| compound | space group | system | method | index of refraction at 589 nm (excitons included) | experimental value |
|---|---|---|---|---|---|
| fluorite-type SiO2 | Fm-3m | - | HSE06+BSE | 2.020 | SiO2 (amorphous, fused silica glass): refractive index = 1.458 (at 589 nm) |
| HP-clinoenstatite MgSiO3 | - | shear strain of +5.4% between the [001] and [010] directions | HSE06+BSE | 1.720 | unstrained MgSiO3 (clinoenstatite, P21/c): refractive index = 1.66 (at 589 nm) |
| Mg2Hf2SnO8 | No. 12 | - | G0W0+BSE | 1.956 | - |
| Li2O | No. 62 | (100) in-plane biaxial strain of +3% | HSE06+BSE | 1.877 | unstrained Li2O (antifluorite (C1), Fm-3m): refractive index = 1.644 (at 589 nm) |
| MgBe3Se4 | No. 215 | (001) in-plane biaxial strain of +3% | HSE06+BSE | 2.591 | - |
| YSeF | No. 12 | - | HSE06+BSE | 2.428 | - |
| LaAuO2 | No. 58 | - | HSE06+BSE | 2.529 | - |
| Li2TlNbO4 | No. 121 | - | G0W0+BSE | 2.232 | - |
| CaZn2O3 | No. 71 | under 20 GPa pressure | HSE06+BSE | 2.054 | - |
| CaBAsO5 | No. 152 | - | HSE06+BSE | 1.780 | - |
| Pb2AlNbO6 | No. 225 | - | HSE06+BSE | 2.760 | - |
| Al2PAs | R3m | -0.8% biaxial strain in the (10-10) plane | G0W0+BSE | 3.173 | - |
| YLuIn2O6 | No. 164 | - | HSE06+BSE | 2.097 | - |
| Mg2GaAl3O8 | R3m | -2.4% biaxial strain in the (10-10) plane | G0W0+BSE | 1.753 | - |
| Sr2Sn3O8 | No. 12 | - | G0W0+BSE | 1.937 | - |
| BaPbSc4O8 | F-43m | - | G0W0+BSE | 2.139 | - |